Crystal  Space group  Method  Result
Mg3ZnCd6S2Te8  P1  PET-MAD-S 1.6 (machine-learned potential)  K0 41 GPa
Ge1 Ni5 S2  I4/mmm  r2SCAN+rVV10  a-axis lattice constant 3.533 Å; c lattice constant 17.09 Å